niobium diarsenide (C2/m, monoclinic) / LC-ωPBE / computed smallest direct gap 2.703 eV